Simulation summary

gaseous MoMeCl5, name: pentachloro(methyl)molybdenum by binary-encounter-Bethe (BEB) theory on G0W0 levels//ωB97X-D3(BJ) (remark: not checked against measurements) → electron-impact ionization rate coefficient (Maxwellian electrons, kT = 2 eV) 5.7e-16 m³/s, electron-impact ionization rate coefficient (Maxwellian electrons, kT = 3 eV) 5.2e-15 m³/s, electron-impact ionization rate coefficient (Maxwellian electrons, kT = 5 eV) 3.6e-14 m³/s, electron-impact ionization rate coefficient (Maxwellian electrons, kT = 10 eV) 1.9e-13 m³/s
indium gallium oxide (amorphous, 1 In per 1 Ga), O atom (bonded to 2 In and 1 Ga; 3.97 Å from the defect) at an O vacancy (charge +2; the missing O was bonded to 1 In and 2 Ga; nearest metals Ga at 1.8 Å, In at 1.9 Å, Ga at 2.9 Å, Ga at 3.2 Å and In at 3.7 Å) by r2SCAN (remark: not checked against measurements; a learned potential made the glass; without the cell's charged background, about 0.2 eV higher per unit of positive charge; with the core hole its sign may differ) → initial-state O 1s binding-energy shift (relative to its element's mean in the defect-free film) -0.26 eV, initial-state O 1s binding-energy shift (relative to the same atom without the defect) 0.03 eV
SiC (polytype 3C, space group F-43m, dopant S, Si-site dopant occupancy 6.25%, concentration 3.0×10²¹ cm⁻³), periodically repeated neutral impurity with 3m point symmetry, at the pure host's r2SCAN lattice constants, SOC not included by r2SCAN (remark: not checked against measurements; another form is close in energy, and other methods may prefer it) → shift of the valence band edge on doping (aligned at the host's cores) -0.095 eV, spectral weight kept by the valence band edge 82 %, share of the valence band edge on S 3.4 %
magnesium cadmium telluride (Mg3CdTe4) (P-43m), interstitial W atom, ordered alloy, elemental reference states for all atomic chemical potentials by r²SCAN+rVV10 with HSE06 band edges (remark: a lower state may be missing; not checked against measurements) → formation energy with Fermi level in mid gap 5.58 eV, most stable charge with Fermi level in mid gap 2 e
Sb-on-B substitutional defect paired with a neighbouring H adatom in unsupported monolayer h-BN by HSE06 (remark: depends on the cell's size; a lower bound, as the guest's own compounds aren't counted; not checked against measurements) → formation energy when neutral (B-rich, with Sb from solid Sb and H from H2 gas) 5.17 eV, formation energy when neutral (N-rich, with Sb from solid Sb and H from H2 gas) 2.50 eV
polar Pca2₁ Hf0.5Zr0.5O2 containing Sr on 3.12% of cation sites together with compensating O-site vacancies on 1.56% of O sites, lattice-matched to the polar phase's (111) plane under +1% biaxial strain, own minimum-energy orientation, cation disorder from a single Zr16Hf15SrO63 SQS by r²SCAN+rVV10 (remark: not checked against measurements) → shortest edge of the pseudocubic cell 5.068 Å, middle edge of the pseudocubic cell 5.103 Å, longest edge of the pseudocubic cell 5.283 Å
Pt-Al compound PtAl2 (Fm-3m), rhenium impurity atoms dissolved, chemical-potential range limited by precipitation of the pure elements or by vacancies forming spontaneously, without other compounds as competing phases by r2SCAN (remark: this method missed its lab check; this route is in doubt) → equilibrium activation energy of diffusion by Al vacancies, from its most stable site (Pt-rich) 2.80 eV, equilibrium activation energy of diffusion by Al vacancies, from its most stable site (Al-rich) 6.27 eV
boron substituting for silicon with added hydrogen close to the interface between HfO2 and Si(001), interface 1 (upper Si(001) against HfO2) + 0.0 Å into a-HfO2 by HISS (remark: one site in one model; a metastable level in HSE06; the passivant doesn't stay bonded at the defect; the same calculation in HSE06 missed its lab check) → transition level above valence band of Si (-1/-2) 0.63 eV
tantalum nitride (TaN) (P-6m2), Zn-for-N substitution by optB86b-vdW on r²SCAN geometries (remark: not checked against measurements; may not be converged with the cell's size) → solution energy (against bulk Zn and N2) 9.26 eV
a-In–Ga–Zn–O with cation ratio In:Ga:Zn = 2:3:1, Zn atom (neighbours O at 2.02, 2.06, 2.08 and 2.18 Å; H at 1.69 Å; nearest metal In at 3.21 Å; 1.69 Å from the defect) at an O vacancy holding one H (charge -1; as H on metal; the missing O was bonded to 1 In, 1 Ga and 1 Zn; nearest metals In at 1.8 Å, Zn at 2.1 Å, Ga at 2.3 Å, In at 3.2 Å and In at 3.3 Å) by HSE06 on r²SCAN geometries (remark: such values missed their lab check; a learned potential made the glass; it may ionize in a larger cell; metals trap two of the electrons, and in HSE06 such forms are almost never as stable as charge +1; includes a lasting rearrangement of the glass; the sign means little, as η is near 1) → quadrupole coupling C_Q of ⁶⁷Zn 18.1 MHz, field-gradient asymmetry η 0.99
Sb-substituted 2H-WSe2 (P63/mmc, 2.08% of Se replaced, N_Sb = 6.7×10²⁰ cm⁻³), layered bulk, neutral dopants in a periodic supercell, undoped r2SCAN+rVV10 lattice parameters, without SOC by r²SCAN on r²SCAN+rVV10 geometries (remark: the same calculation in HSE06 missed its lab check) → optical effective mass along c (undoped host with as many holes in rigid bands) 1.19 m_e, optical effective mass perpendicular to c (undoped host with as many holes in rigid bands) 0.754 m_e
the reaction MoCl4* → MoCl3* + Cl* on Mo(110) precovered with 10.7 CO per nm², 1.12 nm² cell by harmonic transition-state theory on r²SCAN+rVV10//rev-vdW-DF2 (remark: the same calculation in rev-vdW-DF2 missed its lab check on clean surfaces' barriers; the saddle has no imaginary mode on a rigid slab; may be too fast, as any rise to the separated fragments isn't counted) → log10 of the reaction probability per collision from the gas (300 °C, if the layer doesn't block it) 0.0
monoclinic Ga2O3, Zn-Li pair (Zn_{Ga}–Li_{i}), charge +2, spin 1, on the Ga site with 4 O at a mean 1.84 Å, about Cs symmetry, nucleus: O with 3 Ga at 1.86 to 1.99 Å, 2.43 Å from the atom with the most spin, mean of 2 alike by PBEsol on HSE06 geometries → isotropic ¹⁷O hyperfine coupling a -16.2 MHz, axial ¹⁷O hyperfine coupling b (A∥ = a + 2b) -18.4 MHz, quadrupole coupling eQVzz/h of ¹⁷O 1.58 MHz, net spin on the atom (in its Voronoi cell) 0.228 electrons
ZrF4(100) in the β phase, reaction Zr* + F* + iPrOH(g) → Zr(OiPr)* + HF(g) at a top Zr atom (originally bonded to 6 F), 1.54 nm² slab cell by HSE06-D3(BJ)//r²SCAN+rVV10 (remark: not checked against measurements) → reaction energy of the ligand's uptake -0.26 eV
gaseous RhF5, name: rhodium pentafluoride by binary-encounter-Bethe (BEB) theory on G0W0 levels//ωB97X-D3(BJ) (remark: not checked against measurements) → electron-impact ionization rate coefficient (Maxwellian electrons, kT = 2 eV) 3e-17 m³/s, electron-impact ionization rate coefficient (Maxwellian electrons, kT = 3 eV) 5e-16 m³/s, electron-impact ionization rate coefficient (Maxwellian electrons, kT = 5 eV) 5.6e-15 m³/s, electron-impact ionization rate coefficient (Maxwellian electrons, kT = 10 eV) 4.4e-14 m³/s
2-atom W nanocluster on the clean surface of hexagonal La2O3, (0001) orientation, without surface reaction by PBEsol (remark: the same calculation in r2SCAN+rVV10 missed its lab check) → energy of the heaped or upright form less the flat-lying form 2.14 eV